Calculated properties

According to Boltzmann equation in the hybrid HSE06, SrCaB12O8N8 (C2) (temperature: 300) has an average phonon broadening relative to mode frequency at 300 K from the BTE with the HSE06 hybrid functional of 1.75 % and a relative weight of the Wigner coherence term in κ_lat at 300 K (BTE with the HSE06 hybrid functional) of 7.50 %. According to r2SCAN+rVV10, InSnSe3 (R-3) has a formation energy of -0.5 eV atom⁻¹. At the DFT (PBEsol) level, the spinel-type lithium orthomolybdate (210) surface (remark: perhaps lowered by a distortion) shows a surface energy per unit area of 0.5 J/m². According to r2SCAN+rVV10, tetragonal erbium trichloride (ErCl3) (P4_2/mnm) (remark: 4f moments left out) has a magnetization M of 0.0 μB per atom. According to r2SCAN meta-GGA, tetragonal IrAl2O6 (P4_2/mnm) has a G of 129 GPa and a Young's modulus (Y) of 329 GPa. At the Boltzmann equation in the hybrid HSE06, with In's mass set to 69.7 level, InGa3N4 (I-42m) (temperature: 300, mass of: In, mass: 69.7) shows a wave-like tunneling fraction of κL at 300 K from the HSE06 Boltzmann transport equation with one element's atomic mass altered of 0.00 %, a relative contribution of four-phonon processes to the scattering of heat-carrying modes at 300 K, from the HSE06 Boltzmann transport equation with the atomic mass of one element modified of 5.0 %, a MFP above which phonons carry half of the heat at 300 K (HSE06 Boltzmann transport, mass of one element altered) of 245.6 nm, a HSE06 phonon BTE thermal conductivity in the a direction at 300 K with a modified mass for one atomic species of 131.34 W m-1 K-1, a κL along b at 300 K (BTE, HSE06, one element's mass modified) of 131.34 W m-1 K-1 and a c-axis κL at 300 K (HSE06, phonon BTE, one element's mass modified) of 123.86 W m-1 K-1. At the r2SCAN meta-GGA level, Fe2VAl (Fm-3m) shows a density ρ of 6.96 g cm⁻³, an energy above the convex hull of competing phases of -43 meV atom⁻¹ and an E_coh of 4.66 eV atom⁻¹. According to r2SCAN meta-GGA, the orthorhombic gadolinium ferrite (010) surface has a surface energy per unit area of 1.2 J/m². According to optB86b-vdW, Y3C2 (P-3m1) has a formation energy of -0.4 eV atom⁻¹. At the r2SCAN+rVV10 level, B1 aluminium nitride shows a density ρ of 4.15 g cm⁻³, an energy above the convex hull of competing phases of 148 meV atom⁻¹ and an E_coh of 5.80 eV atom⁻¹. When AlN (P63mc) is measured, the cohesive energy is 5.76 eV per atom (heats of formation). When AlN (phase not stated) is measured, the density is 3.26 g/cm³ (298 K, hexagonal). At the r2SCAN meta-GGA level, Ba2SrO3 (Immm) shows a mean atomic volume of 20 A^3/atom. According to Boltzmann equation in r2SCAN, with B's mass set to 28.1, behierite (tantalum orthoborate) (temperature: 300, mass of: B, mass: 28.1) has an average lattice thermal conductivity at 300 K (BTE, r2SCAN) with the atomic mass of one element changed of 39.88 W m-1 K-1, a lattice thermal conductivity along the most conductive direction at 300 K (BTE, r2SCAN, atomic mass of one element changed) of 44.61 W m-1 K-1, a lowest directional κL at 300 K (r2SCAN, phonon BTE, mass of one element altered) of 37.52 W m-1 K-1, a r2SCAN-BTE phonon thermal conductivity anisotropy factor (highest/lowest direction) at 300 K after changing the atomic mass of one element of 1.19, a direction-averaged κL at 300 K without isotope scattering (r2SCAN phonon BTE, modified atomic mass for one element) of 40.13 W m-1 K-1 and a mean relative phonon linewidth at 300 K (BTE, r2SCAN, one element's mass changed) of 0.66 %. According to r2SCAN meta-GGA, hexagonal Y2NaS3 (P6_3/mmc) has a formation energy of -2.1 eV atom⁻¹. According to r2SCAN+rVV10, triclinic Al9PbP9Te2S36 (P1) has a formation energy of -0.6 eV atom⁻¹. At the DFT-LDA level, NiIr2O6 (P42/mnm) shows a density ρ of 10.15 g cm⁻³, an energy above the convex hull of competing phases of -21 meV atom⁻¹ and a density of states at the Fermi level of 0.57 per eV per atom. According to r2SCAN meta-GGA, the cubic Pt6CaO8 (111) surface (Pm-3) has an electron work function of 5.0 eV.